Computed values

Crystal & System & Functional & Remark & Result \\
\hline
a-SiO$_2$ with 4.1 surface OH sites per nm² & band of the O-H stretch of hydrogen-bonded OH bonded to Si (the lower in wavenumber of 2 such; one mode per cell) at the reacting site before the step O-H* + (O)2Hf(C5H5)(NMe2)* → (O)3Hf(C5H5)* + HNMe2 (earlier: HfCp(NMe2)3 binds at O-H and loses NMe2 as HNMe2, then the grafted group loses NMe2 as HNMe2 to another O-H), 1.5 nm² surface cell & rev-vdW-DF2 & one small patch, and a learned potential made the glass & mean internuclear distance r of the bonds taking part in the stretch 0.993 Å \\
clean Si(100)-p(2×2) with buckled dimers & band of the Si-N stretch of N bonded to two C and Si (mixed with the symmetric N-C stretch of CH3 bonded to N; one mode per cell) at the reacting site after the step HfCp(NMe2)3 → Hf(C5H5)(NMe2)2* + NMe2*, 1.2 nm² surface cell & rev-vdW-DF2 & the product may have lower forms & mean internuclear distance r of the bonds taking part in the stretch 1.770 Å \\
(0001) surface of β-Si$_3$N$_4$ bearing 6.0 NH$_2$ and 6.0 NH per square nanometer & band of the antisymmetric N-H stretch of weakly hydrogen-bonded NH2 bonded to Si (one mode per cell) at the reacting site after the step N-H* + N-Hf(NH2)3* → (N)2Hf(NH2)2* + NH3 (earlier: HfCl4 binds at N-H and loses Cl as HCl, then NH3 replaces the grafted group's Cl with NH2, releasing HCl (three times)), 1.5 nm² surface cell & r2SCAN+rVV10 & the product may have lower forms & mean internuclear distance r of the bonds taking part in the stretch 1.010 Å; Cartesian IFC between the bonded atoms in the bond direction 42.3 eV/Å²; H-bond length d(H···N) 2.33 Å \\